Simulation summary

PBE+U gives monoclinic Rb2Ca2FeO4 (C2/m) a heat of formation of -2.16 eV atom⁻¹.

DFT (LDA) gives Li2ClI (Amm2) (on the lattice of In2ClI) (remark: doubtful) a direction-averaged hole mass mh (harmonic mean) of 1.103 m_e.

DFT-PBE gives hexagonal Ta6GaSn (P-6m2) a theoretical VBM–CBM gap of 0.00 eV.

DFT (LDA) predicts that orthorhombic AgCu2Sn (Amm2) (biaxial ε∥ = +1%, (100) plane) has a DOS within ~0.2 eV of EF of 0.256 states/eV per atom.